Simulation summary

At the DFT (r2SCAN) level, a (101)-oriented Mg2La3Ag surface in P4/mmm, tetragonal (11.0 Å film) shows a surface energy of 0.92 J/m².